First-principles data

Formula; Space group; Theory; Maximum local magnetic moment [μB]; J_s [T]; E(lowest non-FM order) − E(FM) [meV per magnetic atom]
monoclinic Ag5Ni2Sb2O10; C2/m, No. 12; r2SCAN+U; 1.69; 0.00; -1
GdY3S6; R3; PBE; 6.88; 0.32; 0.0